We ran DFT (r2SCAN) on Li7NbO6 (#146) (under biaxial strain of +2% in the (0001) plane) and found that its harmonic average of the effective mass of holes over crystal directions is 1.257 m_0.

When SnGeO3 (#12) (under biaxial strain of -1.5% in the (001) plane) is calculated with r2SCAN+D3(BJ), the harmonic average of the effective mass of holes over crystal directions is 0.372 m_0.